Rh2Si (Pnma), Ga substituting for Si, 1 in 8 by r2SCAN meta-GGA -> lattice constant a 5.415 Å, lattice constant b 3.941 Å, lattice constant c 7.423 Å, mean distance from the doped site to its 10 nearest neighbours 2.617 Å, change in volume per atom 0.447 %
ordered ZnSn0.5Ge0.5O3 (R3, No. 146) by r2SCAN meta-GGA -> lattice constant a 5.153 Å, lattice constant c 13.58 Å